Simulation summary

IrAl (Pm-3m), Mo migration by the vacancy mechanism, on Al's site, paired with a vacancy of Al / PBEsol on r2SCAN geometries (remark: not checked against measurements) / solute-vacancy binding energy (positive if they attract): 0.12 eV